First-principles data

formula; space group; functional; remark; formation energy per atom [eV per atom]
cubic NiCuZn4Se8; F-43m; WC; doubtful: it includes the strain energy of another functional's geometry; -0.17
SrNiSi; P213; LDA; doubtful: it includes the strain energy of another functional's geometry; -0.59
tetragonal Al5Cu3NiCo; P4mm; r2SCAN; -; -0.40
orthorhombic Pd3Sr2; Cmce; PBEsol; -; -0.59
hexagonal Ga6Pt3NiLa; P-6m2; HSE06; -; -0.83
monoclinic AlGaIn2N2P2; Pm; PBEsol; -; -0.22
rhombohedral InLu3S6; R-3; PBEsol; -; -1.63
cubic Pd2P; Fm-3m; vdW-DF3-opt2; doubtful: it includes the strain energy of another functional's geometry; -0.38